Simulation summary

Within r²SCAN with HSE06 band edges, F on the O site (FO) in PdBaTeO6 (P312) is found to have a unpaired electrons (charge +1) of 0.00, a unpaired electrons (charge 0) of 1 and a unpaired electrons (charge -1) of 0.00.